We ran r2SCAN on Pca2₁ Hf0.5Zr0.5O2 with 6.25% Ga on cation sites, compensated by vacancies on 1.56% of O sites (clamped to the polar phase's (111) plane at +3% biaxial strain, in its own lowest orientation, one quasi-random Hf15Zr15Ga2O63 cell) (remark: not checked against measurements; the best-oriented polar phase is strongly distorted) and found that its shortest edge of the pseudocubic cell is 5.103 Å, its middle edge of the pseudocubic cell is 5.147 Å and its longest edge of the pseudocubic cell is 5.267 Å.
When Pca2₁ ZrO2 with 3.12% Ca on cation sites, compensated by vacancies on 1.56% of O sites (clamped to the polar phase's (001) plane at +2% biaxial strain, in its own lowest orientation, one quasi-random Zr31CaO63 cell) is calculated with LDA (remark: not checked against measurements), the shortest edge of the pseudocubic cell is 4.953 Å, the middle edge of the pseudocubic cell is 5.120 Å and the longest edge of the pseudocubic cell is 5.318 Å.
When t-phase ZrO2 (P42/nmc) with 6.25% Sc (cation-site basis) and 1.56% compensating O vacancies (O-site basis) (stress-free, one quasi-random Zr30Sc2O63 cell) is calculated with r2SCAN+rVV10 (remark: not checked against measurements), the shortest edge of the pseudocubic cell is 5.079 Å, the middle edge of the pseudocubic cell is 5.079 Å and the longest edge of the pseudocubic cell is 5.175 Å.
When germanium-doped ZrO2 in the polar Pca2_1 phase, Ge on 6.25% of cation sites (clamped to the polar phase's (111) plane at +1% biaxial strain, in its own lowest orientation, one quasi-random Zr30Ge2O64 cell) is calculated with r2SCAN (remark: not checked against measurements), the shortest edge of the pseudocubic cell is 5.062 Å, the middle edge of the pseudocubic cell is 5.088 Å and the longest edge of the pseudocubic cell is 5.350 Å.
When monoclinic (P21/c) HfO2 with Eu on 12.5% of the cation sites and compensating vacancies on 3.12% of the O sites (stress-free, one quasi-random Hf28Eu4O62 cell) is calculated with LDA (remark: not checked against measurements), the shortest edge of the pseudocubic cell is 5.108 Å, the middle edge of the pseudocubic cell is 5.170 Å and the longest edge of the pseudocubic cell is 5.255 Å.
When Pca2₁ HfO2 with 3.12% Mg on cation sites, compensated by vacancies on 1.56% of O sites (clamped to the polar phase's (111) plane at 0% biaxial strain, in its own lowest orientation, one quasi-random Hf31MgO63 cell) is calculated with LDA (remark: not checked against measurements), the shortest edge of the pseudocubic cell is 4.982 Å, the middle edge of the pseudocubic cell is 5.006 Å and the longest edge of the pseudocubic cell is 5.176 Å.
We ran PBEsol on orthorhombic antipolar HfO2 (space group No. 61, Pbca) containing silicon on 6.25% of its cation sites (clamped to the polar phase's (111) plane at -2% biaxial strain, in its own lowest orientation, one quasi-random Hf30Si2O64 cell) (remark: not checked against measurements) and found that its shortest edge of the pseudocubic cell is 4.950 Å, its middle edge of the pseudocubic cell is 4.999 Å and its longest edge of the pseudocubic cell is 5.161 Å.
When vacancy-compensated In-doped HfO2 (monoclinic, P21/c) with 12.5% In on cation sites and 3.12% vacancies on O sites (stress-free, one quasi-random Hf28In4O62 cell) is calculated with LDA (remark: not checked against measurements), the shortest edge of the pseudocubic cell is 5.085 Å, the middle edge of the pseudocubic cell is 5.127 Å and the longest edge of the pseudocubic cell is 5.247 Å.
We ran r2SCAN on monoclinic HfO2 (P21/c) (clamped to the polar phase's (111) plane at +3% biaxial strain, in its own lowest orientation) (remark: not checked against measurements) and found that its shortest edge of the pseudocubic cell is 4.971 Å, its middle edge of the pseudocubic cell is 5.145 Å and its longest edge of the pseudocubic cell is 5.329 Å.
We ran r2SCAN on vacancy-compensated Ca-doped Hf0.5Zr0.5O2 (monoclinic, P21/c) with 6.25% Ca on cation sites and 3.12% vacancies on O sites (clamped to the polar phase's (001) plane at +2% biaxial strain, in its own lowest orientation, one quasi-random Hf15Zr15Ca2O62 cell) (remark: not checked against measurements) and found that its shortest edge of the pseudocubic cell is 5.158 Å, its middle edge of the pseudocubic cell is 5.166 Å and its longest edge of the pseudocubic cell is 5.378 Å.
We ran PBEsol on O-deficient Sn-doped monoclinic ZrO2 (P21/c), 6.25% of cations replaced by Sn and 1.56% of O sites vacant without charge compensation (stress-free, one quasi-random Zr30Sn2O63 cell) (remark: not checked against measurements) and found that its shortest edge of the pseudocubic cell is 5.116 Å, its middle edge of the pseudocubic cell is 5.216 Å and its longest edge of the pseudocubic cell is 5.299 Å.
When antipolar orthorhombic (Pbca) ZrO2 with La on 6.25% of the cation sites, Ce on 3.12% of the cation sites and compensating vacancies on 1.56% of the O sites (stress-free, one quasi-random Zr29La2CeO63 cell) is calculated with r2SCAN+rVV10 (remark: not checked against measurements), the shortest edge of the pseudocubic cell is 5.076 Å, the middle edge of the pseudocubic cell is 5.150 Å and the longest edge of the pseudocubic cell is 5.292 Å.